Q: What does B3LYP-D4/C-PCM give for the second transition state in the aqueous oxidation of the Si-Si bond of Si(OH)-Si under the dimer of a nine-atom cage cut from Si(100) and capped with H (a cluster model of silicon) by H2O2 (3 further explicit waters, etchant at 1 mol/L, multistep oxidation; at this point: Si-O forms, Si-Si breaks, O-O breaks and 3 H transfers)?
A: The Si–Si distance to the leaving group is 2.492 Å and the imaginary frequency (absolute value) is 119 1/cm.